First-principles data

According to r2SCAN ΔSCF, a Ga atom (neighbours O at 1.83, 1.87, 1.89 and 1.91 Å; nearest metal In at 2.79 Å; 3.52 Å from the defect) at interstitial H (charge +1; as a hydroxyl; nearest metals In at 2.7 Å, Zn at 2.8 Å, In at 2.8 Å, In at 3.1 Å and In at 3.1 Å) in a-InGaZnO4 (cooling rate 270 K/ps) (remark: not checked against measurements; a learned potential made the glass; includes a lasting rearrangement of the glass; without the cell's charged background, about 0.2 eV higher per unit of positive charge) has a core-level Ga 2p binding-energy shift (relative to its element's mean in the defect-free film) of 0.60 eV. According to r2SCAN ΔSCF, a Ga atom (neighbours O at 1.86, 1.87, 1.88 and 1.90 Å; nearest metal Ga at 2.89 Å; 2.11 Å from the defect) at an O vacancy (charge +2; the missing O was bonded to 3 Ga; nearest metals Ga at 1.9 Å, Ga at 2.0 Å, Ga at 2.1 Å, Ga at 2.7 Å and Ga at 2.9 Å) in Ga2O3 (amorphous) (remark: not checked against measurements; a learned potential made the glass; without the cell's charged background, about 0.2 eV higher per unit of positive charge) has a core-level Ga 2p binding-energy shift (relative to its element's mean in the defect-free film) of 0.55 eV.